Computed values

According to r²SCAN, Ni2SiP (P21/c) has an electric field gradient V<sub>zz</sub> at Si of 2.38 ×10²¹ V/m², an asymmetry parameter of the electric field gradient at Si of 0.83, an electric field gradient V<sub>zz</sub> at P of -3.72 ×10²¹ V/m² and an asymmetry parameter of the electric field gradient at P of 0.73. According to r²SCAN, tetragonal Ni<sub>3</sub>MgSr<sub>2</sub>Ge<sub>4</sub> (P-4m2, No. 115) has an electric field gradient V<sub>zz</sub> at Sr of 2.87 ×10²¹ V/m², an asymmetry parameter of the electric field gradient at Sr of 0.31, an absolute value of eQV_zz/h at the strontium nucleus of 21.2 MHz, a highest nuclear quadrupole resonance frequency of strontium of 3.50 MHz, an electric field gradient V<sub>zz</sub> at Mg of -0.08 ×10²¹ V/m² and an asymmetry parameter of the electric field gradient at Mg of 0.00. At the r²SCAN level, tetragonal Fe<sub>5</sub>Cr<sub>2</sub> (I4/mmm, No. 139) shows an electric field gradient V<sub>zz</sub> at Cr of 0.03 ×10²¹ V/m². At the r2SCAN+U level, FrNiTiOF5 (Imma) shows an electric field gradient V<sub>zz</sub> at Fr of 3.65 ×10²¹ V/m², an asymmetry parameter of the electric field gradient at Fr of 0.10, an electric field gradient V<sub>zz</sub> at Ni of -3.30 ×10²¹ V/m², an asymmetry parameter of the electric field gradient at Ni of 0.08, an absolute value of eQV_zz/h at the nickel nucleus of 12.9 MHz and a highest nuclear quadrupole resonance frequency of nickel of 6.48 MHz. According to r²SCAN, tetragonal Mo<sub>5</sub>VB<sub>4</sub> (P4/m, No. 83) has an electric field gradient V<sub>zz</sub> at V of -1.04 ×10²¹ V/m², an asymmetry parameter of the electric field gradient at V of 0.00, an absolute value of eQV_zz/h at the vanadium nucleus of 1.30 MHz, a highest nuclear quadrupole resonance frequency of vanadium of 0.280 MHz, an electric field gradient V<sub>zz</sub> at B of -0.23 ×10²¹ V/m² and an asymmetry parameter of the electric field gradient at B of 0.99. According to r²SCAN, monoclinic VPaScO<sub>6</sub> (C2, No. 5) has an electric field gradient V<sub>zz</sub> at Sc of 1.78 ×10²¹ V/m², an asymmetry parameter of the electric field gradient at Sc of 0.46, an absolute value of eQV_zz/h at the scandium nucleus of 9.46 MHz, a highest nuclear quadrupole resonance frequency of scandium of 1.98 MHz, an electric field gradient V<sub>zz</sub> at V of 3.80 ×10²¹ V/m² and an asymmetry parameter of the electric field gradient at V of 0.19. At the r²SCAN level, orthorhombic PdCu<sub>2</sub>Si (Cmcm, No. 63) shows an electric field gradient V<sub>zz</sub> at Cu of 1.55 ×10²¹ V/m², an asymmetry parameter of the electric field gradient at Cu of 0.69, an absolute value of eQV_zz/h at the copper nucleus of 8.23 MHz, a highest nuclear quadrupole resonance frequency of copper of 4.43 MHz, an electric field gradient V<sub>zz</sub> at Pd of -3.65 ×10²¹ V/m² and an asymmetry parameter of the electric field gradient at Pd of 0.86. According to r²SCAN, monoclinic Al<sub>3</sub>CuNi<sub>6</sub> (P2<sub>1</sub>/m, No. 11) has an electric field gradient V<sub>zz</sub> at Cu of 1.44 ×10²¹ V/m², an asymmetry parameter of the electric field gradient at Cu of 0.01, an absolute value of eQV_zz/h at the copper nucleus of 7.64 MHz and a highest nuclear quadrupole resonance frequency of copper of 3.82 MHz. At the r²SCAN level, trigonal Pd<sub>12</sub>Sr<sub>2</sub>P<sub>7</sub> (P-3, No. 147) shows an electric field gradient V<sub>zz</sub> at Sr of -0.48 ×10²¹ V/m², an asymmetry parameter of the electric field gradient at Sr of 0.00, an absolute value of eQV_zz/h at the strontium nucleus of 3.51 MHz and a highest nuclear quadrupole resonance frequency of strontium of 0.585 MHz. According to r²SCAN, monoclinic CoMnP<sub>6</sub> (C2/m, No. 12) has an electric field gradient V<sub>zz</sub> at Mn of 3.83 ×10²¹ V/m², an asymmetry parameter of the electric field gradient at Mn of 0.33, an absolute value of eQV_zz/h at the manganese nucleus of 30.5 MHz, a highest nuclear quadrupole resonance frequency of manganese of 8.97 MHz, an electric field gradient V<sub>zz</sub> at Co of -2.23 ×10²¹ V/m² and an asymmetry parameter of the electric field gradient at Co of 0.17. At the r²SCAN level, YMg (P4/nmm) shows an electric field gradient V<sub>zz</sub> at Y of -2.66 ×10²¹ V/m², an asymmetry parameter of the electric field gradient at Y of 0.18, an electric field gradient V<sub>zz</sub> at Mg of -0.33 ×10²¹ V/m², an asymmetry parameter of the electric field gradient at Mg of 0.05, an absolute value of eQV_zz/h at the magnesium nucleus of 1.57 MHz and a highest nuclear quadrupole resonance frequency of magnesium of 0.472 MHz. At the r2SCAN+U level, trigonal PuMgTlCl<sub>6</sub> (P-31c, No. 163) shows an electric field gradient V<sub>zz</sub> at Cl of -4.93 ×10²¹ V/m², an asymmetry parameter of the electric field gradient at Cl of 0.17, an absolute value of eQV_zz/h at the chlorine nucleus of 9.73 MHz and a highest nuclear quadrupole resonance frequency of chlorine of 4.89 MHz. At the r²SCAN level, tetragonal Ga<sub>2</sub>AgRhLa (P4/nmm, No. 129) shows an electric field gradient V<sub>zz</sub> at La of -3.31 ×10²¹ V/m², an asymmetry parameter of the electric field gradient at La of 0.00, an absolute value of eQV_zz/h at the lanthanum nucleus of 16.5 MHz, a highest nuclear quadrupole resonance frequency of lanthanum of 3.54 MHz, an electric field gradient V<sub>zz</sub> at Rh of 5.05 ×10²¹ V/m² and an asymmetry parameter of the electric field gradient at Rh of 0.00. According to r²SCAN, trigonal CuRh<sub>2</sub>Mg<sub>6</sub> (P-3m1, No. 164) has an electric field gradient V<sub>zz</sub> at Rh of -1.41 ×10²¹ V/m², an asymmetry parameter of the electric field gradient at Rh of 0.00, an electric field gradient V<sub>zz</sub> at Cu of 0.86 ×10²¹ V/m², an asymmetry parameter of the electric field gradient at Cu of 0.00, an absolute value of eQV_zz/h at the copper nucleus of 4.57 MHz and a highest nuclear quadrupole resonance frequency of copper of 2.28 MHz. According to r²SCAN, orthorhombic ZnAg<sub>7</sub>Mg<sub>2</sub>Sb<sub>2</sub> (Cmmm, No. 65) has an electric field gradient V<sub>zz</sub> at Mg of 0.36 ×10²¹ V/m², an asymmetry parameter of the electric field gradient at Mg of 0.14, an absolute value of eQV_zz/h at the magnesium nucleus of 1.73 MHz, a highest nuclear quadrupole resonance frequency of magnesium of 0.517 MHz, an electric field gradient V<sub>zz</sub> at Zn of -0.76 ×10²¹ V/m² and an asymmetry parameter of the electric field gradient at Zn of 0.38. According to r²SCAN, Li2CoAgH6 (P-3m1) has an electric field gradient V<sub>zz</sub> at Li of 0.172 ×10²¹ V/m², an asymmetry parameter of the electric field gradient at Li of 0.00, an absolute value of eQV_zz/h at the lithium nucleus of 0.167 MHz, a highest nuclear quadrupole resonance frequency of lithium of 0.083 MHz, an electric field gradient V<sub>zz</sub> at Co of 3.91 ×10²¹ V/m² and an asymmetry parameter of the electric field gradient at Co of 0.00.